Simulation summary

Task: estimate the r2SCAN+SOC result for a neutral Ca-on-In antisite in CaPd4In2Sn (R-3m, #166) (supercell of 32 atoms).
Answer: DOS within ~0.4 eV of EF 0.325 states/eV per atom

Q: What does PBEsol give for a (100)-oriented PrRuGe surface (P4/nmm, #129) (slab thickness = 4.2 Å)?
A: The WF is 3.60 eV.

Task: estimate the r2SCAN+SOC result for Cr substituting for Ti in rock-salt TiC (Fm-3m) (12.5% Cr).
Answer: DOS within ~0.4 eV of EF 0.294 states/eV per atom, total magnetization of the cell 1.954 μ_B, maximum local spin moment 1.802 μ_B and maximum on-site orbital magnetic moment (absolute value) 0.021 μ_B

Q: What does PBEsol+D3 give for In5AlNP5 (P1, #1)?
A: The computed E_gap (HOMO-LUMO) is 0.000 eV.

Task: estimate the PBEsol result for a (001)-oriented film of WPd4 (t ≈ 8 Å, outermost Pd atoms replaced with Pt).
Answer: computed band gap 0.00 eV

Q: What does r2SCANh give for Ga4AlBP6 (P3m1, #156)?
A: The computed widest DOS gap near the Fermi level EF is 1.517 eV and the computed E_gap (HOMO-LUMO) is 1.517 eV.

Q: What does r2SCAN+SOC give for Ta5Au (Cmmm, #65)?
A: The V/N is 17.7 Å³ per atom.

Task: estimate the HSE06 result for the (100) surface of Y2VAsO8 (I-4m2) (3.5 Å film).
Answer: average nearest-neighbor distance 1.793 Å, slab thickness d between the centres of the outermost atoms 2.573 Å and minimum interatomic distance 1.681 Å